crystal  space group  system  functional  remark  result
Ba3CaRuO6  R-3c  (01-12) surface, ending in half a plane of BaCa over O  r2SCAN meta-GGA  -  average surface stress (fxx + fyy)/2 (positive in tension) 0.5 N/m
BaCuLaS3(100) surface  Pnma, no. 62  outermost layer half a layer of Cu, subsurface S, Ba, S, S, La, La, S, S, Ba, S and 2 Cu  r2SCAN meta-GGA  -  average surface stress (fxx + fyy)/2 (positive in tension) 1.1 N/m
Tl3VSe4  I-43m  Pb on Tl's site  r2SCAN+rVV10 with HSE06 band edges  -  emission bandwidth at 300 K for hole capture by a center of charge 0 0.25 eV
Bi2Ca2Se5  P-3m1, no. 164  Sn substituting for Bi  r2SCAN+rVV10 with HSE06 band edges  -  number of unpaired electrons (q = +1) 0.00; number of unpaired electrons (q = 0) 1; number of unpaired electrons (q = -1) 0.00
AgCd2GaS4  I-42m, no. 121  vacant Ga site, at the chemical potential limit most favorable to the defect  r2SCAN with HSE06 band edges  further charges may be stable  defect formation energy at the valence band maximum (q = +3) 1.26 eV; defect formation energy at the valence band maximum (q = +2) 1.47 eV; defect formation energy at the valence band maximum (q = +1) 1.87 eV; defect formation energy at the valence band maximum (q = 0) 2.55 eV; defect formation energy at the valence band maximum (q = -1) 3.60 eV; defect formation energy at the valence band maximum (q = -2) 5.32 eV
monoclinic ZrO2  P21/c  C on O's site next to Ga on Zr's site  PBE0  the host may rearrange around C_O(+4)  binding energy Eb (C_O^•••• + Ga_Zr′ ⇌ (C_O–Ga_Zr)^•••, positive if bound) 3.06 eV
Mg2Si2As3P  C2  (100) surface, ending in half a plane of As over MgSi, from the bulk band edges  HSE06 hybrid DFT  -  conduction band minimum below the vacuum level 4.0 eV
CCsLiN2  P2/c, no. 13  vacant Li site, at the chemical potential limit most favorable to the defect  r2SCAN with HSE06 band edges  further charges may be stable  defect formation energy at the valence band maximum (q = +1) 3.03 eV; defect formation energy at the valence band maximum (q = 0) 2.30 eV; defect formation energy at the valence band maximum (q = -1) 3.17 eV
L12 NbRu3(111) surface  -  outermost layer NbRu3, subsurface NbRu3  r2SCAN meta-GGA  -  WF 4.7 eV
CdMg2Te3  Cc, no. 9  Li substituting for Mg, position 4a, x/a = 0.0, y/b = 0.25, z/c = 0.5  r2SCAN+rVV10 with HSE06 band edges  further charges may be stable  E(0/−) - E_VBM 0.51 eV; E_CBM - E(0/−) 2.20 eV
NiPt3  I4/mmm  (101) surface, ending in Ni over Pt and, on the other side, ending in Pt over Pt and Pt  r2SCAN meta-GGA  -  avg. surface energy γs 1.94 J m-2; tensile surface stress averaged over both faces and all in-plane directions 1.3 N/m
beta-gallium sesquioxide  -  C–F complex (C_O–F_O)  HSE06 hybrid DFT  C_O–F_O(+6) may not be converged; C_O(+5) may not be converged  binding energy Eb (C_O^••••• + F_O^• ⇌ (C_O–F_O)^••••••, positive if bound) -1.24 eV
Sb0.25Bi0.75  R-3m, no. 166  random substitutional alloy  r2SCAN+rVV10  -  ⟨dNN(Sb–Sb)⟩ 2.91 angstrom; mean nearest-neighbor Sb–Bi bond distance 2.99 angstrom; ⟨dNN(Bi–Bi)⟩ 3.07 angstrom
AsCl3Hg  P21/c, no. 14  -  r2SCAN+rVV10  -  shortest As–Cl distance 2.20 angstrom; shortest Hg–As distance 3.08 angstrom
aragonite-type barium carbonate  -  H in an interstitial position  HSE06 hybrid DFT  -  E(+/−) - E_VBM 3.56 eV; E_CBM - E(+/−) 2.71 eV
bixbyite In2O3  Ia-3  Hf on In's site next to Zr on In's site  HSE06 hybrid DFT  shallow levels aren't counted  equilibrium charge state over the whole gap 2 e